Calculated properties

| Crystal | Symmetry | System | Theory | Remark | Result | experiment |
|---|---|---|---|---|---|---|
| Zr2NC(11-20) slab | R-3m | film thickness 6.5 Å | PW91 | - | surface energy σ 3.0 J m⁻² | - |
| wurtzite AlN | P63mc | - | HSE06@PBE | - | calculated width of the largest electronic gap close to EF 5.616 eV; calculated occupied-unoccupied gap 5.616 eV | band gap 6.2 eV (2H, 300 K) |
| rock-salt InN(001) slab | - | film thickness 11.6 Å | r2SCAN | doubtful: it includes the strain energy of another functional's geometry | surface energy σ 1.0 J m⁻² | - |
| TaNbN2 | P321 | - | PET-OMAD-S (machine-learned potential) | - | mean atomic volume 11 Å³/atom | - |
| BaAsBr(010) slab | Cc | film thickness 9.8 Å | PBEsol | doubtful: the cells may differ in a second way, such as a distortion that only some of them made, so their differences needn't come from the stated change | E_vac − E_CBM 3.3 eV | - |
| B2 ScAl | Pm-3m | - | r2SCAN | - | Poisson's ratio (Voigt–Reuss–Hill average) 0.257 | - |
| ScAlN2 | P3m1 | neutral V_N (next to 3 Al and 1 Sc), 36-atom supercell | LDA | - | calculated width of the largest electronic gap close to EF 1.469 eV; calculated occupied-unoccupied gap 0.000 eV | - |
| Ag4Cu4Zn3Cd | Pmm2 | - | optB88-vdW | doubtful: it includes the strain energy of another functional's geometry | ΔH_mix relative to AgCuCd (Imma) and AgCuZn (Imma) 0.034 meV atom⁻¹ | - |
| Cd10SeSTe8 | Pm | - | PET-OMAD-S (machine-learned potential) | - | ΔHf -0.4 eV atom⁻¹ | - |
| Ga4AlP5 | R3m | (11-20) surface, 5.7 Å film | MACE-MPA-0 (machine-learned potential) | - | surface energy σ 0.8 J m⁻² | - |
| CuPt-ordered Ga2PAs | - | neutral V_P, 28-atom supercell | PBE | - | avg. 1NN radial relaxation around the defect (+ outward, − inward) -0.168 Å; largest atomic shift in the host crystal 0.644 Å | - |
| Pt5S7Se3 | P3m1 | - | LDA | - | ΔHf -0.5 eV atom⁻¹ | - |
| Hf3ZrC2N2 | Pm | neutral V_Zr, 32-atom supercell | PBEsol | - | avg. 1NN radial relaxation around the defect (+ outward, − inward) 0.078 Å; largest atomic shift in the host crystal 0.106 Å | - |
| SbSeBr | Pnma | Te_Br, sublattice concentration 1/8 | PBEsol | - | lattice constant a 8.142 Å; cell length b 3.983 Å; c 10.46 Å; average bond length at the dopant site (2 nearest neighbors) 2.992 Å; volumetric strain based on volume per atom -0.167 % | - |
| SbInSeTe2 | - | neutral V_Te (next to 3 Sb) in a sheet, 35-atom supercell | PBEsol | - | vertical height h between the lowest and highest atoms 6.752 Å; avg. 1NN radial relaxation around the defect (+ outward, − inward) -0.091 Å; largest atomic shift in the host crystal 0.176 Å | - |
| Si5GeC2 | I-42m | - | PET-OMAD-S (machine-learned potential) | - | ΔH_mix relative to Ge3C (P-4m2) and Si3C (P-4m2) -26.88 meV atom⁻¹ | - |
| Ga5AlN3P3 | P3m1 | neutral V_Ga (site 5 of 5), 48-atom supercell | r2SCAN+D3(BJ) | doubtful: the moment doesn't fit the electron count, so bands are partly filled on this k-mesh | net magnetic moment of the simulation cell (spin only) 1.514 μ_B; maximum spin magnetic moment on a single atom 0.366 μ_B | - |
| Ti2Sb | I4/mmm | - | PBE | - | electronic DOS in a window of about ±0.2 eV centered on the Fermi energy 0.958 states/eV per atom | - |
| wurtzite GaP | - | neutral V_Ga, 36-atom simulation cell, Ga-rich chemical potentials | PBE+D3 | doubtful: it includes the strain energy of another functional's geometry | formation energy 4.2 eV | - |
| TiCuAl4 | Amm2 | - | EAM (force field) | - | bulk elastic modulus 78 GPa | - |
| 2H-LiNbS2(10-10) slab | P63/mmc | film thickness 14.4 Å | PBEsol | - | avg. NN distance rNN 2.459 Å; height difference between the highest and lowest nuclei in the film 13.54 Å; closest atom–atom distance 2.396 Å | - |
| Ge3Si3N8 | Cc | - | HSE06@PBE | - | calculated width of the largest electronic gap close to EF 4.975 eV; calculated occupied-unoccupied gap 4.975 eV | - |
| TaSiC2 | P-4m2 | - | BLYP | - | electronic DOS in a window of about ±0.4 eV centered on the Fermi energy 0.537 states/eV per atom | - |
| WMoSe3Te | Pmn21 | - | PBE+D3(BJ) | - | ΔHf -0.5 eV atom⁻¹ | - |
| TiGeO4 | Pnc2 | Bi substituting for Ti, 1 in 4 | RPBE | doubtful: it includes the strain energy of another functional's geometry | substitution energy E_sub 7.2 eV | - |
| AgHgAsS3 | Cc | neutral Ag vacancy, 36-atom cell, from the pure elements | r2SCAN | - | formation energy 1.1 eV | - |
| CsTlClBr(110) slab | P4mm | film thickness 6.9 Å | PBEsol | - | E_vac − E_CBM 1.7 eV | - |
| Cu2GaAlO4 | P2/m | neutral O interstitial, 32-atom cell | PBE | - | largest atomic shift in the host crystal 0.310 Å | - |
| alpha-Bi2Pd(010) slab | C2/m | film thickness 6.4 Å | PBEsol | - | vacuum work function 4.2 eV | - |
| In5GaP4As2 | P1 | neutral V_P (site 2 of 4), 24-atom simulation cell, with respect to the elemental phases | PBE | doubtful: it includes the strain energy of another functional's geometry | formation energy 2.0 eV | - |
| GaF3 | R-3c | neutral F_i, 32-atom simulation cell, F-rich chemical potentials | WC | doubtful: it includes the strain energy of another functional's geometry | formation energy 1.5 eV | - |
| α-cristobalite GeO2(001) slab | - | film thickness 7.2 Å | MACE-MPA-0+D3(BJ) (machine-learned potential) | - | surface energy σ 1.5 J m⁻² | - |